Compound; Case; Functional; Remark; Lower limit of log10 of the uptake rate on TiN(100) over that on SiO2 (150 °C); Lower limit of log10 of the uptake rate on TiN(100) over that on SiO2 (250 °C); Lower limit of log10 of the uptake rate on TiN(100) over that on SiO2 (350 °C); Upper limit of log10 of the uptake rate on TiN(100) over that on SiO2 (150 °C); Upper limit of log10 of the uptake rate on TiN(100) over that on SiO2 (250 °C); Upper limit of log10 of the uptake rate on TiN(100) over that on SiO2 (350 °C)
pristine TiN(100) against an amorphous SiO2 surface carrying 4.1 OH groups per nm²; "initial uptake of RuO4 after the inhibitor ethanol (100 Pa; a full layer wherever it stays), at 10 Pa precursor"; transition-state theory on r2SCAN+rVV10 (no better than guessing on published processes); "this method missed its lab check on sticking probabilities; first steps on ideal surfaces, not a film's selectivity; one patch of a glass that a learned potential made; the limits are for a further step that takes 1 s or no time; the slab has a lower form; this approach missed its lab check on selectivity; uptake on TiN(100) is rough"; 11.3; 10.0; 9.1; 23.4; 22.0; 21.1